* intermetallic Ta3Au2 [I4/mmm]: DFT-HSE06 lowest q = 0 optical phonon frequency ν_opt (minus sign if imaginary) 95.98 cm⁻¹
* In8P7As [R3m]: PET-OMAD-S (machine-learned potential) lowest q = 0 optical phonon frequency ν_opt (minus sign if imaginary) 26.04 cm⁻¹, κ_l,avg (300 K) 29.25 W m-1 K-1, in-plane (⊥ c) lattice thermal conductivity at room temperature 31.05 W m-1 K-1, lattice thermal conductivity in the c direction at room temperature 25.65 W m-1 K-1, orientation-averaged phonon thermal conductivity at room temperature for isotopically pure material 29.38 W m-1 K-1
* KHI2 [I4/mcm], (001) biaxial strain, ε = +1.5%: vdW-DF3-opt1 lowest q = 0 optical phonon frequency ν_opt (minus sign if imaginary) 30.69 cm⁻¹
* Sr6SeTe3S2 [C2]: PET-MAD-S 1.6 (machine-learned potential) lowest q = 0 optical phonon frequency ν_opt (minus sign if imaginary) 63.46 cm⁻¹
* SrCaCdAsSb [Cmc2_1], +2% [100] uniaxial strain: DFT-r2SCAN lowest q = 0 optical phonon frequency ν_opt (minus sign if imaginary) 49.73 cm⁻¹
* Sr2Ca2Pb2P2BiSb [Cm]: DFT-HSE06 lowest q = 0 optical phonon frequency ν_opt (minus sign if imaginary) 33.38 cm⁻¹
* intermetallic Hf2RuNi [P4/mmm]: PET-OMat-S (machine-learned potential) lowest q = 0 optical phonon frequency ν_opt (minus sign if imaginary) 78.10 cm⁻¹
* sulphur [C2/m]: DFT (LDA) lowest q = 0 optical phonon frequency ν_opt (minus sign if imaginary) 34.53 cm⁻¹
* FeGaGe [F-43m]: HSEsol (remark: doubtful: a missing or small moment may come from starting with too little spin, or none) lowest q = 0 optical phonon frequency ν_opt (minus sign if imaginary) 195.9 cm⁻¹
* Ta2Al [I4/mmm]: rev-vdW-DF2 lowest q = 0 optical phonon frequency ν_opt (minus sign if imaginary) 144.1 cm⁻¹
* Cu2InGaS4 (copper indium gallium sulfide) [I-4], -1.5% [110] uniaxial strain: DFT-PBEsol lowest q = 0 optical phonon frequency ν_opt (minus sign if imaginary) 75.55 cm⁻¹
* silver aluminum disulfide [Pna2_1], at 2 GPa: DFT-PBEsol lowest q = 0 optical phonon frequency ν_opt (minus sign if imaginary) 34.77 cm⁻¹, orientationally averaged electronic relative permittivity ε_r,∞ 6.145, long-wavelength refractive index n_∞ averaged over polarisation directions 2.479; vs expt.: AgAlS2 (chalcopyrite, I-42d) at ambient pressure: refractive index = 2.3
* AsSBr [P-1], at 2 GPa: PET-OMat-S+D3(BJ) (machine-learned potential) lowest q = 0 optical phonon frequency ν_opt (minus sign if imaginary) 74.65 cm⁻¹
* intermetallic Ti2CuAl3 [R-3m], (11-20) biaxial strain, ε = +0.75%: DFT-r2SCAN lowest q = 0 optical phonon frequency ν_opt (minus sign if imaginary) 122.5 cm⁻¹
* intermetallic Sc2NbZn [P4/mmm], (100) biaxial strain, ε = -3.6%: DFT-HSE06 lowest q = 0 optical phonon frequency ν_opt (minus sign if imaginary) 137.7 cm⁻¹
* Al4PAs3 [R3m], (0001) biaxial strain, ε = +2%: DFT-PBEsol lowest q = 0 optical phonon frequency ν_opt (minus sign if imaginary) 59.90 cm⁻¹, κ_l,avg (300 K) 43.15 W m-1 K-1, in-plane (⊥ c) lattice thermal conductivity at room temperature 48.55 W m-1 K-1, orientation-averaged phonon thermal conductivity at room temperature for isotopically pure material 43.15 W m-1 K-1
* magnesium germanium nitride [I-42d]: SevenNet-0 (machine-learned potential) lowest q = 0 optical phonon frequency ν_opt (minus sign if imaginary) 233.3 cm⁻¹
* hafnium oxysulfide [P4/nmm]: DFT-PBEsol lowest q = 0 optical phonon frequency ν_opt (minus sign if imaginary) 125.5 cm⁻¹, κ_l,avg (300 K) 16.75 W m-1 K-1, in-plane (⊥ c) lattice thermal conductivity at room temperature 19.38 W m-1 K-1, lattice thermal conductivity in the c direction at room temperature 11.48 W m-1 K-1, orientation-averaged phonon thermal conductivity at room temperature for isotopically pure material 16.92 W m-1 K-1
* intermetallic Ti2MoAl5 [Pmmm]: PET-OMAD-S (machine-learned potential) lowest q = 0 optical phonon frequency ν_opt (minus sign if imaginary) 156.9 cm⁻¹
* HfTiSe2Te2 [P-3m1], +1.5% uniaxial strain along [11-20], other dimensions held: HSE06+D3(BJ) lowest q = 0 optical phonon frequency ν_opt (minus sign if imaginary) 34.83 cm⁻¹
* SrBi2HfO6 (strontium bismuth hafnium oxide) [R3]: DFT-PBEsol lowest q = 0 optical phonon frequency ν_opt (minus sign if imaginary) 75.01 cm⁻¹
* Cs3RbTe2 (cesium rubidium telluride) [P-4m2]: PET-OMAD-S (machine-learned potential) lowest q = 0 optical phonon frequency ν_opt (minus sign if imaginary) 38.08 cm⁻¹
* Ta3Mn3Ir3Al2Tl [Imm2], under biaxial strain of -2.25% in the (001) plane, other dimensions fixed: PET-OMat-S (machine-learned potential) lowest q = 0 optical phonon frequency ν_opt (minus sign if imaginary) 97.71 cm⁻¹
* Sc2GeSe [R-3m], +3.38% [0001]/[1-100] shear strain: HISS lowest q = 0 optical phonon frequency ν_opt (minus sign if imaginary) 129.9 cm⁻¹